Al$_{2}$O$_{3}$(0001) (α phase, clean surface), surface Al atom (bonded to 3 O, and to Cl of the adsorbate; 0.3 Å above the adsorbate-free surface's top heavy atom) beside intact adsorbed BCl3, coverage = 0.73/nm2 by r2SCAN ΔSCF on r2SCAN+rVV10 geometries (remark: its lab check passed, but had no case like this; at best metastable, as a reacted form is lower; a bond of the surface opens) => Al 2p3/2 CLS relative to the substrate component 0.28 eV, initial-state contribution to the substrate-referenced aluminum 2p3/2 binding-energy shift -0.03 eV, Al 2p3/2 core-level shift from the substrate line (final-state part only) 0.31 eV
3R-stacked bilayer MoS$_{2}$ (AbA BcB), compressed along the stacking direction at 0.5 GPa, stacking written bottom first, anions in caps by rev-vdW-DF2 with spin-orbit coupling (remark: not checked against measurements) => VB1–VB2 splitting at K 77 meV, average electrostatic potential at the top-layer atoms relative to the bottom-layer atoms -68.7 mV
(110) face of bare molybdenum, ordered monolayer of the alcohol C18H38O (R-OH → RO* + ½ H2, R = octadecyl) by optB88-vdW on rev-vdW-DF2 geometries (remark: not checked against measurements; a small difference, which magnifies errors) => differential reaction energy per molecule from 3.58 to 4.09 molecules/nm² (negative = favorable) -3.5 eV, differential reaction energy per molecule from 4.09 to 4.77 molecules/nm² (negative = favorable) -3.6 eV
P substituting for Mo at the (103)[010] symmetric tilt grain boundary in C11b MoSi2, one solute atom per 0.99 nm² by r2SCAN (remark: not checked against measurements) => minimum segregation energy over all sites, relative to a substitutional site in bulk MoSi$_{2}$ (negative if bound) -1.49 eV
Ir(111), with a quarter layer of O in fcc hollows (2×2), surface Ir atom (bonded to 9 Ir, and to Si of the adsorbate; 1.2 Å below the adsorbate-free surface's top heavy atom) beside reacted SiH2 (split into SiH (on Ir and O) and H (on Ir)), coverage 0.98 per nm² by r2SCAN on r2SCAN+rVV10 geometries (remark: other products may be lower) => ground-state Bader charge of Ir -0.49 e, QTAIM charge of Ir in the presence of the core hole, including the hole's charge -0.60 e
vacant O site near the boundary between non-crystalline HfO$_{2}$ and non-crystalline InGaZnO$_{4}$, at a depth of 2.4 Å in amorphous InGaZnO$_{4}$ from interface 1, with 1 Ga, 2 In and 1 Zn nearest neighbors by r2SCAN (remark: one site in one model; shallow levels aren't counted; includes a wider rearrangement of the stack; a lower structure may be missing) => stable defect charge from VBM to CBM of amorphous InGaZnO$_{4}$ 2 e
Y adatom on Al-terminated D019 Al3Y(10-11), unreconstructed, termination with the lowest surface energy by PBEsol (remark: the same calculation in r2SCAN missed its lab check on pure metals' adatoms; its lowest form is Y on Al's site plus Al adatom; this ideal face wouldn't be stable in equilibrium) => E$_{m∥}$, migration barrier in the [010] direction 0.67 eV, activation energy Q for [010] diffusion, formation plus migration, at exact stoichiometry and 300 °C 1.93 eV, barrier height for diffusion in the [010] direction (lowest metastable state on the path taken as zero) 0.36 eV
otherwise H-covered GaN(0001), strained by −3.0% in its plane, reaction CH3* + H* → CH4(g) (recombinative desorption) at two neighbouring top atoms (Ga-CH3 and Ga-H), H on three top atoms in four, 0.99 nm² cell by RPBE//r2SCAN+rVV10 (remark: r2SCAN+rVV10 missed its lab check on barriers) => energy barrier 2.35 eV, reverse activation energy from the adsorbed products 0.60 eV
single gas-phase pair of neutral O and K atoms, lowest-lying electronic state obtained by scalar-relativistic r2SCAN => highest occupied molecular orbital energy at a separation of 0.8 Å -2.23 eV, highest occupied molecular orbital energy at a separation of 0.9 Å -2.14 eV, highest occupied molecular orbital energy at a separation of 1 Å -2.11 eV, highest occupied molecular orbital energy at a separation of 1.1 Å -2.18 eV, highest occupied molecular orbital energy at a separation of 1.2 Å -2.48 eV, highest occupied molecular orbital energy at a separation of 1.3 Å -3.02 eV
3C-SiC crystal (F-43m) with 1.5×10²¹ antimony atoms per cubic centimeter incorporated on 3.12% of its silicon sites, periodic dopants in charge state q = 0, undoped lattice parameters from r2SCAN, w/o SOC by TASK on r2SCAN geometries (remark: not checked against measurements) => height of the Fermi level above the conduction band bottom 0.681 eV
gaseous InF(NH2)2, name: diamidofluoroindium by ωB97X-D3(BJ) => zero-point vibrational energy 1.416 eV, lowest harmonic vibrational wavenumber 111 1/cm, highest harmonic frequency ω$_{max}$ 3687 1/cm
amorphous In-Ga-Zn-O (In:Ga:Zn = 1:3:2), O atom (bonded to 3 Ga; 2.95 Å from the defect) at an O vacancy (charge 0; the missing O was bonded to 1 Ga and 3 Zn; nearest metals Zn at 1.4 Å, Ga at 1.6 Å, Zn at 2.0 Å, Zn at 2.0 Å and Ga at 3.1 Å) by LAK on r2SCAN geometries (remark: such values missed their lab check; a learned potential made the glass) => ¹⁷O quadrupolar coupling constant C_Q 4.32 MHz
gaseous W(CO)3(PH3), name: tricarbonyl(phosphine)tungsten by ωB97X-D3(BJ) => widest C–W–P angle 177 degrees
3R-stacked bilayer WS$_{2}$ (AbA BcB), +1% in-plane biaxial strain, sites labeled bottom to top, uppercase for anions and lowercase for cations by optB86b-vdW (remark: not checked against measurements) => potential step (top vacuum minus bottom vacuum) -60.6 mV, in-plane rigid-layer mode frequency 17.4 1/cm, interlayer breathing mode frequency in the rigid-layer approximation 29.3 1/cm, VB1–VB2 splitting at K 68 meV, average electrostatic potential at the top-layer atoms relative to the bottom-layer atoms -59.9 mV
α-cristobalite SiO2(101) with 4.9 single silanols per nm², surface O atom (bonded to H and Si, and to Ru of the adsorbate; level with the adsorbate-free surface's top heavy atom) beside the adsorbed product of the step O-H* + Ru(EtCp)(dmpd) → O-Ru(EtCp)* + Hdmpd (dmpd = 2,4-dimethylpentadienyl), coverage 0.61 per nm² by r2SCAN ΔSCF on r2SCAN+rVV10 geometries (remark: its lab check passed, but had no case like this; the product may have lower forms) => O 1s BE (vs. E$_{vac}$ of the adsorbate-free surface, one-point calibration to experiment) 539.21 eV, O 1s CLS relative to the substrate component 1.24 eV, initial-state contribution to the substrate-referenced oxygen 1s binding-energy shift 1.13 eV, O 1s core-level shift from the substrate line (final-state part only) 0.11 eV
Ge (Fd-3m) doped with 1.56 at.% substitutional B (6.8×10²⁰ cm⁻³), periodic dopants in charge state q = 0, undoped lattice parameters from r2SCAN, w/o SOC, CB edge taken as E$_{c}$(L) by LAK on r2SCAN geometries (remark: the same calculation in HSE06 missed its lab check) => calculated change in E$_{g}$ with doping (host-like valence edge to host-like conduction edge) -0.034 eV
gas-phase dissociation CF3C≡CH⁺ → CF3 + C2H⁺, parent molecule: 3,3,3-trifluoropropyne by ωB97M-V//ωB97X-D3(BJ) (remark: not checked against measurements) => D(0 K) 5.30 eV
XeF2 adsorbed on bare CoSi2(111), ending in a Si-Co-Si trilayer, coverage 0.91 per nm², reacted: split into Xe (unbound) and 2 × F (on Si), 2 Xe-F bonds opened by rev-vdW-DF2 (remark: not checked against measurements) => reactive chemisorption energy, gas-phase reference (negative = exothermic) -6.36 eV
h-BN-like GaN with 4.17% Sc substitution on the cation sublattice, layers constrained to be planar, relaxed lattice parameters and positions (zero stress), one Ga$_{46}$Sc$_{2}$N$_{48}$ SQS, no configurational averaging by r2SCAN+rVV10 => mean Bader charge on Ga atoms 1.71 e, mean Bader charge on Sc atoms 1.90 e, mean Bader charge on N atoms -1.71 e
zinc-blende aluminum antimonide, substitutional P impurity at the Sb site ($\mathrm{P_{Sb}}$), 1 × 10²⁰ neutral defects per cubic centimeter by r2SCAN + T-matrix and Boltzmann transport (remark: this method missed its lab check) => lattice thermal conductivity at 300 K with defect scattering from the mass difference only 33.9 W/m-K, lattice thermal conductivity at 300 K with defect scattering from force-constant changes only 44.9 W/m-K
calcium- and hafnium-codoped wurtzite AlN, with 8.33% and 8.33% of cation sites occupied, respectively, (0001) film, 0% epitaxial strain, one Al$_{40}$Ca$_{4}$Hf$_{4}$N$_{48}$ SQS supercell by HSE06 on r2SCAN+rVV10 geometries (remark: this method missed its lab check) => calculated band-gap energy (counting any defect levels) 3.70 eV
gas-phase dissociation Zr(SH)⁻ (rearranged) → Zr + SH⁻ by ωB97M-V//ωB97X-D3(BJ) (remark: not checked against measurements; spin-contaminated; an atom's spin-orbit lowering may be too small) => D(0 K) 3.81 eV
hydroxylated (001) surface of anatase TiO$_{2}$, carrying 4.7 terminal OH per nm², with 0.8 HF per nm² adsorbed, removal of one surface atom as H2O(g), A = 1.28 nm² per surface cell by HSE06//r2SCAN+rVV10 (remark: not checked against measurements; a rebuilt layer, which a real surface needn't reach; an upper bound) => energy of removal at the most favourable site found, using surface ligands where any are needed 0.61 eV
bare ruthenium(0001), reaction Ru(PhEt)(Et-chd) → Ru(PhEt)* + Et-chd* (Ru(PhEt)(Et-chd) = (1-ethyl-1,4-cyclohexadiene)(ethylbenzene)ruthenium) at a full inhibitor layer of trimethoxy(propyl)silane (bound by Si(nPr)(OMe)3 → SiC6H15O3* + ½ H2; 1.9 per nm²), supercell area 1.57 nm², p$_{gas}$ = 10 Pa by transition-state theory on rev-vdW-DF2//r2SCAN+rVV10 (remark: not checked against measurements; a higher saddle may lie on the way; from a constrained structure, not a true saddle; the inhibitors move aside, over an unknown barrier; with estimated vibrations) => activation energy for reaction out of the adsorbed state from the Arrhenius equation at 250 °C 2.92 eV, base-10 logarithm of the unimolecular rate constant from the adsorbed state in s⁻¹ at 250 °C -13.1, log10(r$_{fwd}$ / s⁻¹) per site at 250 °C, reverse reaction neglected -22.1